Computed values

Task: estimate the HSE06 on r2SCAN geometries result for a Zn atom (bonded to 4 O; 3.84 Å from the defect) at an O vacancy with one H 2.2 Å away (charge -1; as H on metal; the missing O was bonded to 1 Ga and 3 Zn; the metals nearest to the vacant site are Zn at 1.5 Å, Zn at 1.9 Å, Zn at 2.1 Å, Ga at 2.3 Å and Ga at 3.4 Å) in a-GaZnO (Ga:Zn = 1:1) (remark: such values missed their lab check; a learned potential made the glass; the structure isn't a minimum in HSE06; metals trap two of the electrons).
Answer: quadrupole coupling C_Q of ⁶⁷Zn 20.6 MHz

Task: estimate the r2SCAN molecular dynamics result for the recoil ejection of AlCl(OH2) from the surface of reconstructed amorphous Al₂O₃ with OH, plus 3.6 HCl per nm² (single-trajectory MD, 10.38 eV recoil of the whole AlCl(OH₂) group along the outward surface normal, 3 Al-O bonds to the surface, Al 1.47 Å below the highest atom, 1.11 nm² cell, 0 K, departing fragment including ligands taken along by the kicked atoms and excluding any that broke off) (remark: may be off, as the trajectory didn't conserve energy well; a learned potential made the glass).
Answer: force pulling the departing fragment back (at 141.47 fs) 0.53 eV/Å, force pulling the departing fragment back (at 189.79 fs) 0.88 eV/Å and force pulling the departing fragment back (at 247.18 fs) 3.37 eV/Å